Within r2SCAN, neutral gallium on the germanium site (Ga_{Ge}) (site 3 of 3) in La2Cu3GaGe4 (space group #115) (30 atoms/cell) is found to have an average outward displacement of the defect's nearest neighbors of -0.013 Å and a maximum host-atom displacement of 0.050 Å.

A neutral vacancy on the oxygen sublattice (V_{O}) (site 1 of 8) in CdZnGeO4 (space group #8) (28 atoms/cell) was studied in r2SCAN, where its average outward displacement of the defect's nearest neighbors equals 0.018 Å and its maximum host-atom displacement equals 0.307 Å.

A neutral Nb-on-Ta antisite in TaNbSn (space group I4mm) (27-atom cell) was studied in r2SCAN, where its average outward displacement of the defect's nearest neighbors equals 0.002 Å and its maximum host-atom displacement equals 0.009 Å.

Within r2SCAN, a neutral vacancy on the strontium sublattice (V_{Sr}) (11-fold site) in Sr2PdGe2 (space group #12) (30 atoms/cell) is found to have an average outward displacement of the defect's nearest neighbors of 0.020 Å and a maximum host-atom displacement of 0.155 Å.